DFT results

[r2SCAN meta-GGA] C occupying one Si site near the interface between (1-100)-oriented 4H-SiC and its SiO2 overlayer, at a depth of 1.3 Å in amorphous SiO2 from interface 1, 4-fold coordinated by O (remark: one site in one model; one charge is only metastable; the same calculation in HSE06 missed its lab check): defect level (+1/0) above EV of 4H-SiC = -0.59 eV
[HSE06 on r²SCAN geometries] BAs (F-43m) with C on 3.12% of the B sites (1.1×10²¹ cm⁻³), periodic array of neutral dopants, at the undoped r2SCAN lattice, no spin-orbit coupling (remark: this method missed its lab check): calculated bandgap shift upon doping, measured between the host-like band edges = -0.068 eV